Computed values

Crystal; System; Functional; Remark; Core-level Zr 3d5/2 binding-energy shift (relative to the substrate's own line) [eV]
hydroxylated m-ZrO₂(1̄11) at a bridging OH coverage of 4.5 nm⁻²; "surface Zr atom (bonded to 6 O, and to O of the adsorbate; 1.8 Å below the adsorbate-free surface's top heavy atom) beside reacted H2O2 (split into HO2 (on Zr) and H (on O)), coverage 0.75 per nm²"; PBEsol ΔSCF on r2SCAN+rVV10 geometries; "its lab check passed, but had no case like this; other products may be lower; less sure for a transition metal in a compound"; -0.01